zinc-blende SiC, calcium on the silicon site (Ca_Si), q = -1, S = 1/2, n_def = 1 × 10²⁰ cm⁻³, no scattering by free electrons or holes
functional: HSE06 (partly with r2SCAN force constants) + T-matrix and Boltzmann transport
remark: the same calculation in r2SCAN missed its lab check on dopants that give free carriers; the defect's scattering is probably a little low; leaves out scattering by the defect's spin or reorientation; may not be converged in the phonon mesh; from a small supercell, whose images affect the defect strongly
reduction in lattice thermal conductivity at 300 K: 59 %
300 K thermal resistivity rise due to defects: 2.6 m K/kW